Crystal	Space group	System	Functional	Remark	Result
AgCu2Ga5	Cm	-	DFT-r2SCAN	-	ΔH$_{f}$ 0.0 eV atom⁻¹
Lu$_{3}$InC	Pm$\bar{3}$m	under biaxial strain of +0.8% in the (110) plane	LAK	-	calculated band gap 0.0 eV
Nb3Al4	Immm	-	SevenNet-0 (machine-learned potential)	doubtful: it relaxed to a cell whose proportions differ from the given one's by over 8%; without LO-TO splitting	highest phonon wavenumber at q = 0 (without LO–TO splitting) 379 cm-1
LiFeO$_{3}$	R$\bar{3}$	-	DFT-PBEsol	-	volume 9 Å3/atom
AgCdGaTe3	Cm	Cm order with 57% unlike pairs	DFT-r2SCAN	doubtful: the gap is so narrow that the bands may be inverted	hole effective mass m$_{h}$* harmonically averaged over directions 0.136 m0
WInO$_{4}$	Cmmm	under uniaxial strain of -1% in the [010] direction	DFT-r2SCAN	doubtful: the average over energy may be far from the value at the Fermi level itself, and can even change the other way	density of states within about 0.2 eV of the Fermi energy 0.192 states/eV per atom
LaMnSbO$_{6}$	P312	under 9 GPa pressure	DFT-PBEsol	-	largest single-site spin moment (m$_{max}$) 2.663 Bohr magnetons; magnetocrystalline anisotropy energy (MAE, easy axis positive) -0.001 meV per atom; MAE per unit volume (positive for easy-axis anisotropy) -0.015 MJ/m³; orbital contribution to the magnetic moment of the most magnetic element -0.022 Bohr magnetons
CsRbOsCl$_{4}$Br$_{2}$	I$\bar{4}$m2	-	DFT-PBEsol	-	ΔH$_{f}$ -1.2 eV atom⁻¹
FrKMnF$_{5}$	Pmmm	-	DFT-HSE06	-	magnetization M 0.0 μ_B/atom
NiAuSn2	P21/m	-	DFT-r2SCAN	-	calculated band gap 0.0 eV
Si2SSe3	C2/m	C2/m order with 0% unlike pairs	rVV10	-	volume 27 Å3/atom
Mn14CrCo	P4/mmm	-	DFT-PBEsol	-	density of states within about 0.4 eV of the Fermi energy 1.435 states/eV per atom
Mg$_{2}$CuAlS$_{4}$	I$\bar{4}$2m	-	DFT-r2SCAN	-	compression modulus 72 GPa
Sr$_{2}$GaP$_{2}$O$_{8}$F$_{2}$	P2$_{1}$/c	-	r2SCAN+D3(BJ)-ATM	-	calculated band gap 0.0 eV
HfTaV$_{2}$O$_{6}$	R3	-	v2-sregTM	-	magnetization M 0.1 μ_B/atom
Cu2BiScSe4	Amm2	-	DFT-PBEsol	-	ΔH$_{f}$ -0.5 eV atom⁻¹